Computed values

| Compound | Symmetry | System | Method | Result | experimental value |
|---|---|---|---|---|---|
| CaGdCoNi3 | R3m | - | phonons alone in PBEsol, with the spins held in order, at 300 K | phonon-limited electrical resistivity at 300 K 40.62 micro-ohm cm; phonon-limited electron mean free path at 300 K 3.9 nm | - |
| Ca2Mg2Zn15 | #166 | spin-orbit: if heavy | phonons alone in r2SCAN, at 300 K | phonon-limited electrical resistivity at 300 K 17.09 micro-ohm cm; r2SCAN electron mean free path at 300 K, including any spin-orbit correction 8.7 nm | - |
| C15 MgZn2 | - | spin-orbit: if heavy | phonons alone in r2SCAN, at 300 K | phonon-limited electrical resistivity at 300 K 6.45 micro-ohm cm; r2SCAN electron mean free path at 300 K, including any spin-orbit correction 24.1 nm | MgZn2 (P63/mmc): resistivity = 15.9 μΩ cm |
| Ta2BC | #63 | spin-orbit: if heavy | the Boltzmann equation for a metal (on r2SCAN's electron-phonon coupling, with PBEsol's spin-orbit correction) | phonon-limited electrical resistivity at 300 K 35.44 micro-ohm cm; lowest principal value of ρe-ph at 300 K from r2SCAN with any correction for spin-orbit interaction 30.23 micro-ohm cm; ratio of worst-direction to best-direction resistivity in r2SCAN, after any SOC correction 1.40; r2SCAN electron mean free path at 300 K, including any spin-orbit correction 4.6 nm; electron Drude lifetime τD at T = 300 K from r2SCAN, with spin–orbit correction if any 5.8 fs; electrical resistivity of a square nanowire 8 nm wide at 300 K (r2SCAN, with any SOC correction) 41.4 micro-ohm cm | - |
| ZrTiCN | R3m | spin-orbit: if heavy | phonons alone in r2SCAN, at 300 K | phonon-limited electrical resistivity at 300 K 15.42 micro-ohm cm; r2SCAN electron mean free path at 300 K, including any spin-orbit correction 6.7 nm | - |
| Mn3Co3Ge2P | P-62m | - | phonons alone in PBEsol, with the spins held in order, at 300 K | phonon-limited electrical resistivity at 300 K 46.69 micro-ohm cm; phonon-limited electron mean free path at 300 K 10.0 nm | - |
| ScMnPd2 | #123 | - | phonons alone in PBEsol, with the spins held in order, at 300 K | phonon-limited electrical resistivity at 300 K 14.03 micro-ohm cm; phonon-limited electron mean free path at 300 K 12.3 nm | - |
| Ti3B4N | #166 | spin-orbit: if heavy | phonons alone in r2SCAN, at 300 K | phonon-limited electrical resistivity at 300 K 21.59 micro-ohm cm; r2SCAN electron mean free path at 300 K, including any spin-orbit correction 6.5 nm | - |
| Sc4BS3 | #139 | spin-orbit: if heavy | phonons alone in r2SCAN, at 300 K | phonon-limited electrical resistivity at 300 K 24.19 micro-ohm cm; r2SCAN electron mean free path at 300 K, including any spin-orbit correction 10.1 nm | - |
| MoRu3Si4 | #146 | spin-orbit: if heavy | phonons alone in r2SCAN, at 300 K | phonon-limited electrical resistivity at 300 K 109.55 micro-ohm cm; electron MFP at 300 K 1.9 nm | - |
| Sc2VB4N | R-3m | spin-orbit: if heavy | phonons alone in r2SCAN, at 300 K | phonon-limited electrical resistivity at 300 K 14.05 micro-ohm cm; r2SCAN electron mean free path at 300 K, including any spin-orbit correction 13.6 nm | - |
| FeNi | #141 | - | phonons alone in PBEsol, with the spins held in order, at 300 K | phonon-limited electrical resistivity at 300 K 2.89 micro-ohm cm; phonon-limited electron mean free path at 300 K 51.1 nm | FeNi (Fm-3m): resistivity = 45 μΩ cm (nominal composition, typical value) |
| In2BiTe | #123 | spin-orbit: if heavy | the Boltzmann equation for a metal (on r2SCAN's electron-phonon coupling, with PBEsol's spin-orbit correction) | phonon-limited electrical resistivity at 300 K 33.28 micro-ohm cm; lowest principal value of ρe-ph at 300 K from r2SCAN with any correction for spin-orbit interaction 32.68 micro-ohm cm; ratio of worst-direction to best-direction resistivity in r2SCAN, after any SOC correction 1.03; r2SCAN electron mean free path at 300 K, including any spin-orbit correction 5.6 nm; electron Drude lifetime τD at T = 300 K from r2SCAN, with spin–orbit correction if any 4.7 fs; electrical resistivity of a square nanowire 8 nm wide at 300 K (r2SCAN, with any SOC correction) 40.9 micro-ohm cm | - |
| TiTaC2 | #166 | spin-orbit: if heavy | the Boltzmann equation for a metal (on r2SCAN's electron-phonon coupling, with PBEsol's spin-orbit correction) | phonon-limited electrical resistivity at 300 K 15.64 micro-ohm cm; lowest principal value of ρe-ph at 300 K from r2SCAN with any correction for spin-orbit interaction 15.23 micro-ohm cm; ratio of worst-direction to best-direction resistivity in r2SCAN, after any SOC correction 1.04; r2SCAN electron mean free path at 300 K, including any spin-orbit correction 6.3 nm; electron Drude lifetime τD at T = 300 K from r2SCAN, with spin–orbit correction if any 7.8 fs; electrical resistivity of a square nanowire 8 nm wide at 300 K (r2SCAN, with any SOC correction) 29.2 micro-ohm cm | - |
| Y2CoAl8 | #123 | spin-orbit: if heavy | phonons alone in r2SCAN, at 300 K | phonon-limited electrical resistivity at 300 K 12.95 micro-ohm cm; r2SCAN electron mean free path at 300 K, including any spin-orbit correction 13.9 nm | - |
| Sc3As2Te | #164 | spin-orbit: if heavy | the Boltzmann equation for a metal (on r2SCAN's electron-phonon coupling, with PBEsol's spin-orbit correction) | phonon-limited electrical resistivity at 300 K 19.54 micro-ohm cm; lowest principal value of ρe-ph at 300 K from r2SCAN with any correction for spin-orbit interaction 14.84 micro-ohm cm; ratio of worst-direction to best-direction resistivity in r2SCAN, after any SOC correction 3.60; r2SCAN electron mean free path at 300 K, including any spin-orbit correction 14.0 nm; electron Drude lifetime τD at T = 300 K from r2SCAN, with spin–orbit correction if any 24.2 fs; electrical resistivity of a square nanowire 8 nm wide at 300 K (r2SCAN, with any SOC correction) 37.1 micro-ohm cm | - |
| TaMo8Fe | #83 | - | phonons alone in PBEsol, with the spins held in order, at 300 K | phonon-limited electrical resistivity at 300 K 12.33 micro-ohm cm; phonon-limited electron mean free path at 300 K 10.9 nm | - |
| MoC | I41md | spin-orbit: if heavy | phonons alone in r2SCAN, at 300 K | phonon-limited electrical resistivity at 300 K 23.30 micro-ohm cm; r2SCAN electron mean free path at 300 K, including any spin-orbit correction 22.3 nm | MoC (hexagonal): resistivity = 50 μΩ cm |
| In2PS | #141 | spin-orbit: if heavy | phonons alone in r2SCAN, at 300 K | phonon-limited electrical resistivity at 300 K 13.73 micro-ohm cm; r2SCAN electron mean free path at 300 K, including any spin-orbit correction 12.9 nm | - |
| Ta3B2 | #65 | spin-orbit: if heavy | the Boltzmann equation for a metal (on r2SCAN's electron-phonon coupling, with PBEsol's spin-orbit correction) | phonon-limited electrical resistivity at 300 K 11.49 micro-ohm cm; lowest principal value of ρe-ph at 300 K from r2SCAN with any correction for spin-orbit interaction 8.15 micro-ohm cm; ratio of worst-direction to best-direction resistivity in r2SCAN, after any SOC correction 2.25; r2SCAN electron mean free path at 300 K, including any spin-orbit correction 14.9 nm; electron Drude lifetime τD at T = 300 K from r2SCAN, with spin–orbit correction if any 20.7 fs; electrical resistivity of a square nanowire 8 nm wide at 300 K (r2SCAN, with any SOC correction) 23.3 micro-ohm cm | - |
| Sc3ZnB5 | Cmcm | spin-orbit: if heavy | phonons alone in r2SCAN, at 300 K | phonon-limited electrical resistivity at 300 K 20.62 micro-ohm cm; r2SCAN electron mean free path at 300 K, including any spin-orbit correction 9.9 nm | - |
| Ti5Ge2Si | #140 | spin-orbit: if heavy | phonons alone in r2SCAN, at 300 K | phonon-limited electrical resistivity at 300 K 62.53 micro-ohm cm; electron MFP at 300 K 3.6 nm | - |
| Hf3AlB8 | #191 | spin-orbit: if heavy | the Boltzmann equation for a metal (on r2SCAN's electron-phonon coupling, with PBEsol's spin-orbit correction) | phonon-limited electrical resistivity at 300 K 12.46 micro-ohm cm; lowest principal value of ρe-ph at 300 K from r2SCAN with any correction for spin-orbit interaction 10.98 micro-ohm cm; ratio of worst-direction to best-direction resistivity in r2SCAN, after any SOC correction 1.56; r2SCAN electron mean free path at 300 K, including any spin-orbit correction 21.2 nm; electron Drude lifetime τD at T = 300 K from r2SCAN, with spin–orbit correction if any 25.2 fs; electrical resistivity of a square nanowire 8 nm wide at 300 K (r2SCAN, with any SOC correction) 30.1 micro-ohm cm | - |
| MgNi2Sn | Fm-3m | spin-orbit: if heavy | the Boltzmann equation for a metal (on r2SCAN's electron-phonon coupling, with PBEsol's spin-orbit correction) | phonon-limited electrical resistivity at 300 K 8.72 micro-ohm cm; lowest principal value of ρe-ph at 300 K from r2SCAN with any correction for spin-orbit interaction 8.72 micro-ohm cm; ratio of worst-direction to best-direction resistivity in r2SCAN, after any SOC correction 1.00; r2SCAN electron mean free path at 300 K, including any spin-orbit correction 12.9 nm; electron Drude lifetime τD at T = 300 K from r2SCAN, with spin–orbit correction if any 13.3 fs; electrical resistivity of a square nanowire 8 nm wide at 300 K (r2SCAN, with any SOC correction) 21.5 micro-ohm cm | - |
| MnRhTe | F-43m | - | phonons alone in PBEsol, with the spins held in order, at 300 K | phonon-limited electrical resistivity at 300 K 42.81 micro-ohm cm | - |
| ScAl7As | #129 | spin-orbit: if heavy | phonons alone in r2SCAN, at 300 K | phonon-limited electrical resistivity at 300 K 7.43 micro-ohm cm; r2SCAN electron mean free path at 300 K, including any spin-orbit correction 14.5 nm | - |
| Rh8Zn3Si5 | #146 | spin-orbit: if heavy | phonons alone in r2SCAN, at 300 K | phonon-limited electrical resistivity at 300 K 64.46 micro-ohm cm; electron MFP at 300 K 3.1 nm | - |
| inverse Heusler Fe2CoSi | F-43m | - | phonons alone in PBEsol, with the spins held in order, at 300 K | phonon-limited electrical resistivity at 300 K 10.27 micro-ohm cm; phonon-limited electron mean free path at 300 K 15.5 nm | - |
| MgB2C | #65 | spin-orbit: if heavy | phonons alone in r2SCAN, at 300 K | phonon-limited electrical resistivity at 300 K 9.69 micro-ohm cm; r2SCAN electron mean free path at 300 K, including any spin-orbit correction 21.1 nm | - |
| Nb3Be2Ga2Si2 | Immm | spin-orbit: if heavy | phonons alone in r2SCAN, at 300 K | phonon-limited electrical resistivity at 300 K 21.49 micro-ohm cm; r2SCAN electron mean free path at 300 K, including any spin-orbit correction 11.3 nm | - |
| Sc3ZrN4 | #221 | spin-orbit: if heavy | phonons alone in r2SCAN, at 300 K | phonon-limited electrical resistivity at 300 K 11.74 micro-ohm cm; r2SCAN electron mean free path at 300 K, including any spin-orbit correction 16.4 nm | - |
| FeCo2Ni3Pt3 | C2 | - | phonons alone in PBEsol, with the spins held in order, at 300 K | phonon-limited electrical resistivity at 300 K 3.95 micro-ohm cm; phonon-limited electron mean free path at 300 K 45.9 nm | - |